Task: estimate the r²SCAN result for a neutral nitrogen interstitial defect in Pd6CuGa [P4/mmm] (calculated in a cell of 32 atoms).
Answer: largest shift of a host atom 0.270 Å

Q: What does r²SCAN give for a neutral carbon interstitial defect in La8Ge5As [I-4] (calculated in a cell of 28 atoms)?
A: The largest shift of a host atom is 0.317 Å.

Q: What does r²SCAN give for a neutral O interstitial in Fe2Co2PtNi3 [Pmm2] (32-atom cell)?
A: The largest shift of a host atom is 0.203 Å.

Task: estimate the r²SCAN result for the neutral aluminum self-interstitial in In2GaAl3Sb6 [P-4m2] (calculated in a cell of 24 atoms).
Answer: largest shift of a host atom 2.549 Å

Task: estimate the r²SCAN result for a neutral Zr interstitial in Zr5Sn3N [P63/mcm] (36-atom cell).
Answer: largest shift of a host atom 1.085 Å

Task: estimate the HSE06 result for the neutral tellurium self-interstitial in Pb7Se4Te3 [Cm] (calculated in a cell of 42 atoms).
Answer: largest shift of a host atom 1.245 Å

Task: estimate the HSE06 result for the neutral oxygen self-interstitial in ordered Mg0.875Zn0.125O [Cm] (calculated in a cell of 32 atoms).
Answer: largest shift of a host atom 0.661 Å

Task: estimate the r²SCAN result for the neutral iridium self-interstitial in La2TiIr4Ge3 [P-4m2] (calculated in a cell of 30 atoms).
Answer: largest shift of a host atom 1.199 Å

Q: What does r²SCAN give for a neutral H interstitial in MgIr2In [P4/mmm] (32-atom cell)?
A: The largest shift of a host atom is 0.084 Å.

Task: estimate the r²SCAN result for the neutral hafnium self-interstitial in Tl2PbHfSe4 [C2/c] (calculated in a cell of 32 atoms).
Answer: largest shift of a host atom 1.474 Å

Task: estimate the r²SCAN result for a neutral hydrogen interstitial defect in Hf2Ge [P-62m] (calculated in a cell of 27 atoms).
Answer: largest shift of a host atom 0.073 Å

Task: estimate the r²SCAN result for a neutral missing gallium atom (site 3 of 4) in Ga9NAs8 [P31m] (calculated in a cell of 36 atoms).
Answer: largest shift of a host atom 0.463 Å